Computed values

At the PBE with independent particles and HSE06's gap, at 1064 nm level, HgK2SiS4 (space group I-4) (gap: HSE06, wavelength: 1064, thickness: 500) shows a refractive index at 1064 nm, if that lies below the direct gap of 2.23 and a birefringence at 1064 nm, if that lies below the direct gap of 0.146.